Computed values

| crystal | case | functional | remark | result |
|---|---|---|---|---|
| H-terminated Si$_{0.5}$Ge$_{0.5}$(100)-(2×1) with one H per dimer atom | etch step (*Si)2(*SiH)Ge(OH) + H2O(g) + H2O(g) → (*Si)(*SiH)Ge(OH)2 + *SiH + H2O(g) (H2O breaking the Ge-Si back bond, with a second H2O as the proton's relay), attack on the 2.41 Å bond of the Ge with pre-reaction bonds to O (1.81 Å) and Si (2.40, 2.41, 2.46 Å), in a cell of 1.22 nm² | r2SCAN+rVV10 | its k-points omit Γ, so the gap may be too wide; one random arrangement of the alloy | lowest unoccupied level of the slab (after the step, with any gaseous product gone, relative to vacuum) -3.34 eV |
| an isolated pair of neutral Ne and Br atoms | lowest electronic state found, classical scattering by the repulsive part of the potential, by centre-of-mass energy | scalar-relativistic r2SCAN | not checked against measurements | momentum-transfer cross section (at 100 eV) 2.85 Å²; momentum-transfer cross section (at 300 eV) 1.70 Å²; momentum-transfer cross section (at 1000 eV) 0.829 Å²; momentum-transfer cross section (at 3000 eV) 0.374 Å² |
| the gas-phase reaction RuCp2 + C6H5OH → Ru(OC6H5)Cp + CpH | second reactant: a molecular model of a phenolic hydroxyl; surface modeled: an oxidised carbon mask, or a resist | ωB97M-V//ωB97X-D3(BJ) | not checked against measurements; the saddle lies below the separated products | activation enthalpy at 298 K (from separated reactants, singlet path) 188.3 kJ/mol |
| amorphous InGaZnO$_{4}$ with a low mass density of 4.75 g cm⁻³ | Ga atom (neighbours O at 1.83, 1.85 and 1.86 Å; H at 1.60 Å; nearest metal Zn at 3.12 Å; 1.6 Å from the defect) at an O vacancy holding one H (charge +1; as H on metal; the missing O was bonded to 2 In, 1 Ga and 1 Zn; nearest metals Zn at 2.1 Å, Ga at 2.2 Å, In at 2.6 Å, In at 2.7 Å and Ga at 3.3 Å) | r2SCAN meta-GGA | not checked against measurements; a learned potential made the glass; without the cell's charged background, about 0.2 eV higher per unit of positive charge; with the core hole its sign may differ | initial-state Ga 1s binding-energy shift (relative to its element's mean in the defect-free film) 0.15 eV; initial-state Ga 1s binding-energy shift (relative to the same atom without the defect) 0.08 eV |